Simulation summary

- hydroxylated wurtzite ZnO(0001), with 5.6 bridging OH per nm², Cl atom (bonded to B, and to Zn of the surface; one of 2 alike) of intact adsorbed BCl3, coverage 0.92 per nm²: r²SCAN ΔSCF on r²SCAN+rVV10 geometries (remark: its lab check passed, but had no case like this; the slab has an unscreened polarization field; the slab's own field lowers the top's lines by roughly 0.2 eV against the substrate's; at best metastable, as a reacted form is lower; a bond of the surface opens) Cl 2p3/2 BE (vs. E_vac of the adsorbate-free surface, one-point calibration to experiment) 201.70 eV
- (101) surface of α-cristobalite SiO2 with 4.9 Q³ silanols/nm², band of the bend of CH bonded to two C and Ru (mixed with the C-C stretch of CH bonded to two C and Ru; the 4th highest in wavenumber of 6 such; 2 modes per cell) at the reacting site after the step O-H* + RuCpEt(CO)2 → O-Ru(C5H5)(CO)2* + C2H6, supercell cross-section 1.6 nm²: r²SCAN+rVV10 (remark: not checked against measurements; the product may have lower forms) infrared intensity per cell for polarization perpendicular to the surface 4.7 km/mol